DFT results

Pd₂CuAl₄ (P4/mmm, #123); PBEsol+SOC (remark: doubtful: it includes the strain energy of another functional's geometry); formation energy -0.59 eV/atom
Cu₄TiTe₄ (I4̄2m, #121), under 4 GPa pressure; PET-OMAD-S (machine-learned potential); volume 21.8 Å³/atom
NiAs-type magnesium telluride (P6₃/mmc, #194), +3% biaxial strain in (112̄0), no Poisson relaxation; LDA; energy relative to the unstrained cell 16.35 meV/atom; mean in-plane stress, positive in tension 3.188 GPa
MnGa₄ (Im3̄m, #229); OFR2; net magnetic moment 0.00 μB/atom